Calculated properties

At the LAK on r2SCAN geometries level, a Ga atom (with a share of the trapped electrons; neighbours O at 1.86, 1.87 and 1.94 Å; nearest metal Ga at 2.41 Å; 3.94 Å from the defect) at interstitial H (charge -1; as a hydroxyl; nearest metals Ga at 2.4 Å, Ga at 2.5 Å, Ga at 2.6 Å, Ga at 3.1 Å and Ga at 3.2 Å) in amorphous Ga-Zn mixed oxide with a molar Ga-to-Zn ratio of 5:1 (remark: such values missed their lab check; a learned potential made the glass; metals trap two of the electrons; includes a lasting rearrangement of the glass) shows a C_Q(⁷¹Ga) of -19.4 MHz and a quadrupolar asymmetry parameter η_Q of 0.30.

At the HSE level, a Ge-for-Y substitution adjacent to an O vacancy defect in cubic yttrium oxide (charge -2, spin 1/2, on the Y site with 6 O at a mean 2.28 Å, about C1 symmetry, nucleus: O with 1 Ge at 1.93 Å and 3 Y at 2.23 to 2.34 Å, 1.93 Å from the atom with the most spin) shows an integrated p spin density inside the atomic PAW sphere of 0.031 electrons.

At the PW6B95-D3(BJ)//ωB97X-D3(BJ) level, the gas-phase ligand exchange PtH(CH3)(CO)2 + BH3 → PtH2(CO)2 + BH2CH3 (remark: not checked against measurements) shows an enthalpy barrier at 298 K with respect to the free reactants on the singlet potential energy surface of -3.6 kJ/mol.

At the G0W0@ωB97X-D3(BJ)//ωB97X-D3(BJ) level, gaseous CF2=CH (name: 2,2-difluorovinyl radical) (remark: not checked against measurements) shows a vertical ionization energy from occupied level 1 (counted from the HOMO, degenerate levels as one) of 10.7 eV, a vertical ionization energy from occupied level 2 (counted from the HOMO, degenerate levels as one) of 11.2 eV, a vertical ionization energy from occupied level 3 (counted from the HOMO, degenerate levels as one) of 11.4 eV, a vertical ionization energy from occupied level 4 (counted from the HOMO, degenerate levels as one) of 15.9 eV, a vertical ionization energy from occupied level 5 (counted from the HOMO, degenerate levels as one) of 16.3 eV and a vertical ionization energy from occupied level 6 (counted from the HOMO, degenerate levels as one) of 16.4 eV.

According to DD-RSH-CAM, Mo on Zr's site in ZrSiO4 [I41/amd] has a free-to-bound emission linewidth at 300 K (electron capture in charge state +1) of 0.87 eV.

At the GGA-PBEsol level, the band of the skeletal bend at CH bonded to two C and Ru (mixed with the bend of CH bonded to two C and Ru; skeletal bend at Ru bonded to five C and two O; the higher in wavenumber of 2 such; one mode per cell) at the reacting site before the step O-Ru(C5H5)* + H2O + H2O → O-Ru(OH)* + CpH + H2O (earlier: RuCp2 binds at O-H and loses Cp as CpH) on hydroxylated (101) face of α-cristobalite SiO2 with 4.9 OH nm⁻² present as single silanols (computational cell 1.6 nm² in area) (remark: such values missed their lab check in r2SCAN+rVV10) shows a harmonic vibrational frequency of 795 cm^-1.

At the HSE level, a Pt-for-Hf substitution in HZO [Pc] (polar orthorhombic phase, Hf and Zr in alternate (001) planes, charge -1, spin 1/2, about C1 symmetry, nucleus: Zr with 7 O at 2.03 to 2.28 Å, 3.22 Å from the atom with the most spin) (remark: hardly checked against measurements for such a metal; the isotropic part is numerically unsure by about 3 MHz; the isotropic part lacks core polarization) shows a ⁹¹Zr hyperfine interaction tensor eigenvalue closest to zero of 3.30 MHz, an intermediate-magnitude principal value of the ⁹¹Zr hyperfine tensor of 3.41 MHz and a largest-magnitude principal value of the ⁹¹Zr hyperfine tensor of 3.91 MHz.

At the PBEsol (partly with r2SCAN force constants) + T-matrix and Boltzmann transport level, a P-for-Si substitution in beta-silicon nitride [P63/m] (q = -3, P relaxed off-site to a vacancy–interstitial-like geometry, no electron–phonon scattering, isotropic average) (remark: the same calculation in r2SCAN missed its lab check on dopants that give free carriers; the defect's scattering is probably a little low; may not be converged in the phonon mesh; this method makes the pure crystal's conductivity far too high) shows a phononic thermal conductivity at 300 K with 1 × 10¹⁷ defects per cubic centimeter of 162 W/m·K, a lattice component of the thermal conductivity at 300 K with 1 × 10¹⁸ defects per cm³ of 158 W/m·K, a k_L (300 K, defect conc. 1e19 cm⁻³) of 130 W/m·K, a lattice contribution to the thermal conductivity at 300 K with 1 × 10²⁰ defects per cm³ of 67.2 W/m·K and a κ_lat(300 K) at a defect concentration of 1×10²¹ cm⁻³ of 26.9 W/m·K.

At the HSE level, Y on Ge's site in rutile GeO2 [P42/mnm] (charge +1, spin 1, about C2v symmetry, nucleus: O with 3 Ge at 1.87 to 1.92 Å, 2.55 Å from the atom with the most spin, mean of 4 alike) shows an isotropic hyperfine interaction with the oxygen-17 nucleus of -1.53 MHz, an anisotropic ¹⁷O hyperfine coupling constant b (A∥ = a + 2b) of -2.90 MHz, a ¹⁷O quadrupole coupling constant of 7.56 MHz, an electric field gradient asymmetry parameter of 0.03, a site spin magnetisation (Voronoi-cell integration) of 0.029 electrons and a s-orbital spin population in the atom's PAW sphere of 0.001 electrons.

According to r2SCAN-D4//ωB97X-D3(BJ), the reactant complex of the gas-phase ligand exchange Hf(N(CH3)2)4 + Al(CH3)2Cl → Hf(N(CH3)2)3Cl + Al(N(CH3)2)(CH3)2 (spin-zero state) (remark: not checked against measurements) has an enthalpy relative to the separated reactants at 298 K of -127.7 kJ/mol.

At the optB86b-vdW level, a bilayer of MoSiGeN4 (N-Si-N-Mo-N-Ge-N from the bottom) in AbBcBbA CbBaBbC stacking (stacking sequence read from the bottom up, capital letters denote anions) (remark: not checked against measurements) shows a valence band maximum with respect to the top-surface vacuum level of -5.906 eV and a vacuum-aligned CBM (top-side vacuum reference) of -5.045 eV.

According to G0W0@ωB97X-D3(BJ)//ωB97X-D3(BJ), gaseous ReOF (name: fluorooxorhenium) (remark: not checked against measurements) has a vertical ionization energy from occupied level 7 (counted from the HOMO, degenerate levels as one) of 14.4 eV, a vertical ionization energy from occupied level 8 (counted from the HOMO, degenerate levels as one) of 16.0 eV, a vertical ionization energy from occupied level 9 (counted from the HOMO, degenerate levels as one) of 16.4 eV, a vertical ionization energy from occupied level 10 (counted from the HOMO, degenerate levels as one) of 17.3 eV, a vertical ionization energy from occupied level 11 (counted from the HOMO, degenerate levels as one) of 29.6 eV and a vertical ionization energy from occupied level 12 (counted from the HOMO, degenerate levels as one) of 36.8 eV.